## BiSb3SeTe5 (space group Cm), H_i[0], 30-atom cell, from the pure elements
revPBE+D3(BJ) results
remark: doubtful: it includes the strain energy of another functional's geometry
E_f: 1.10 eV

## Hg3Zn3Se3Te2S (space group P31m), neutral Hg-on-Zn antisite, 36-atom cell, from the pure elements
r2SCAN+SOC results
remark: doubtful: it includes the strain energy of another functional's geometry
E_f: 0.95 eV

## ordered In0.8Al0.2As (space group Cm), As_In[0] (site 3 of 4), 30-atom cell, from the pure elements
DFT (PBEsol) results
remark: doubtful: it includes the strain energy of another functional's geometry
E_f: 1.64 eV

## YGa2 (space group P6/mmm), Ga_Y[0], 24-atom cell, Ga-rich
DFT (PBEsol) results
remark: doubtful: it includes the strain energy of another functional's geometry
E_f: 1.47 eV

## Cs2FeCdC6N6 (space group Fm-3m), Vac_Cs[0], 32-atom cell, from the pure elements
DFT (PBE) results
E_f: 3.87 eV

## ZrSnSe4 (space group P-3m1), neutral Se vacancy (site 1 of 4), 36-atom cell, from the pure elements
DFT-LDA results
remark: doubtful: it includes the strain energy of another functional's geometry
E_f: 1.27 eV

## B2 TiZn (space group Pm-3m), Vac_Ti[0], 32-atom cell, Zn-rich
DFT (PBEsol) results
E_f: 1.58 eV

## Be4TeSe3 (space group P-43m), neutral Be interstitial, 32-atom cell, from the pure elements
DFT (PBEsol) results
E_f: 3.69 eV

## Sc2CS (space group R3m), neutral C vacancy, 28-atom cell, from the pure elements
DFT (PBE) results
remark: doubtful: it includes the strain energy of another functional's geometry
E_f: 0.82 eV

## GeSi2 (space group Pm), Vac_Ge[0] (site 4 of 4), 24-atom cell, Si-rich
PET-MAD-S 1.6 (machine-learned potential) results
E_f: 3.65 eV

## post-stishovite SiO2, O_i[0], under +0.8% of biaxial strain in the (100) plane, 24-atom cell, O-rich
DFT (PBEsol) results
E_f: 5.06 eV

## NiSi2 (space group Fm-3m), neutral Si vacancy, 24-atom cell, Si-rich
DFT-LDA results
remark: doubtful: it includes the strain energy of another functional's geometry
E_f: 1.31 eV